Q: What does r²SCAN give for Ta7Mo in C2/m?
A: The elastic stiffness C46 is 1.7 GPa.

Q: What does r²SCAN give for Sr5Ru2N7 in P-1?
A: The elastic stiffness C24 is 3.8 GPa, the elastic stiffness C25 is -8.3 GPa, the elastic stiffness C26 is -8.3 GPa, the elastic stiffness C34 is -6.5 GPa, the elastic stiffness C35 is -7.5 GPa and the elastic stiffness C36 is -4.6 GPa.